We ran rev-vdW-DF2 on the reaction Ru(C2H5)Cp(CO)2* + O* → Ru(C2H5)Cp(CO)* + CO2* on Ru(10-15) (remark: this method puts whole depositions too far uphill) and found that its ΔE of reaction with adsorbates at infinite separation is -0.78 eV.
When SiF(a) + H(a) → HF(a) + Si(a) on Ir(111) is calculated with rev-vdW-DF2 (remark: not checked against measurements), the ΔE of reaction with adsorbates at infinite separation is 2.05 eV.
We ran RPBE//rev-vdW-DF2 on the elementary step CHNH$_2$* → NH$_2$* + CH* on NiSi(111) with mixed Ni/Si termination (remark: not checked against measurements) and found that its ΔE of reaction with adsorbates at infinite separation is -0.59 eV.
When the surface step CH$_3$CN* + O* → CH$_2$CN* + OH* on the (111) face of copper is calculated with RPBE//rev-vdW-DF2 (remark: not checked against measurements), the ΔE of reaction with adsorbates at infinite separation is 0.31 eV.
We ran optB88-vdW//r2SCAN+rVV10 on the reaction F* + HfCl4 → Cl* + HfFCl3 on amorphous Al2O3 with 7.2 F per nm² (1.11 nm² cell) (remark: not checked against measurements; one patch of a glass that a learned potential made; other bonds change too; the slab has a lower form) and found that its ΔE$_{rxn}$ (separated reactants → adsorbed products) is -1.55 eV, its ΔE, separated reactants → separated products is 0.01 eV and its energy required to desorb the gaseous product is 1.56 eV.
When the reaction Al(CH3)* + H* → Al* + CH4* on Ni(111) is calculated with RPBE//rev-vdW-DF2 (remark: this method puts whole depositions too far uphill), the ΔE of reaction with adsorbates at infinite separation is 0.68 eV.
When the reaction Si-CH3 + H2 → Si-H + CH4 of one molecule with one Si-CH3 bond in OSG network (SiCOH) of composition Si$_{27}$C$_{18}$O$_{45}$H$_{54}$ with 1.5 silicon atoms per CH3 group (attack at the Si of one SiO3C1 unit, 1.84 Å bond picked for low final-state energy, leaving C attached to 3 H and 1 Si at 107°, 112° and 113° to this bond) is calculated with PBE0-D3(BJ) on r2SCAN+rVV10 geometries (remark: the same calculation in r2SCAN+rVV10 missed its lab check on reaction energies; the glass is a bond-switching model), the reaction energy (relative to the gas-phase molecule and pristine glass, by-product in the gas phase, negative if exothermic) is -0.20 eV.
When the reaction Mo(CH2CHCH2)* + H* → Mo* + CH3CHCH2* on Mo(111) is calculated with RPBE//rev-vdW-DF2 (remark: this method puts whole depositions too far uphill), the ΔE of reaction with adsorbates at infinite separation is 0.67 eV.